Simulation summary

HSE gives V₄N₃ (space group I4/mmm) (on the lattice of Nb4N3) a density of states within about 0.2 eV of the Fermi level of 0.617 states/eV per atom.
HISS predicts that LaPd₂Ga (space group R3̄m) has a calculated band gap of 0.00 eV.
r2SCAN+D4 predicts that CsTlSe (space group C2/m) (remark: doubtful: it includes the strain energy of another functional's geometry) has a formation energy of -0.90 eV per atom.
r2SCAN0 predicts that antiperovskite Ca₃SnO (space group Pm3̄m) (+2.25% biaxial strain in the (110) plane) has a calculated band gap of 1.19 eV.
GGA-PBEsol predicts that Cu₃NbSeTe₃ (space group R3m) has a volume of 24.3 Å³ per atom.
r²SCAN gives YCrO3 (space group R-3c) (remark: not the ground state) a magnetic moment of 0.60 μB per atom.
TPSS predicts that ScZn₂Si (space group P4/mmm) has a volume of 15.4 Å³ per atom.
PET-OMAD-S (machine-learned potential) gives tetragonal WO3 (space group P4/ncc) (-1.5% uniaxial strain along [110]) a lowest optical phonon at the zone centre (negative if imaginary) of -37.54 cm⁻¹.
r²SCAN gives chalcopyrite zinc tin nitride (-1% biaxial strain in the (001) plane) an energy relative to the unstrained cell of 1.475 meV/atom and a mean in-plane stress, positive in tension of -1.773 GPa.
r2SCANh predicts that ordered Ga₀.₇₅Al₀.₂₅As₀.₇₅Sb₀.₂₅ (space group R3m) (+3.6% shear strain between [0001] and [1-100]) has a calculated smallest direct gap of 0.768 eV.
HSEsol gives Ta₂Al (space group I4/mmm) a density of states within about 0.2 eV of the Fermi level of 0.674 states/eV per atom and a mean Fermi velocity of 4.329 10⁵ m/s.
r²SCAN predicts that Ti₂MoGe₂Si₄ (space group C222) has a phonon-limited resistivity at 300 K of 18.7 μΩ cm.